zincblende Ge0.5Si0.5 (F-43m), C interstitial defect, ordered cell, defect charge +1, 1 unpaired spin by HSE06 hybrid DFT (remark: from a small supercell, whose images affect the defect strongly) => distance from C to Si (the 2 nearest Si) 1.84 Å, stretching force constant between C and Si (the 2 nearest Si) 13.6 eV/Å², distance from C to Ge (the nearest Ge) 1.87 Å, stretching force constant between C and Ge (the nearest Ge) 16.7 eV/Å²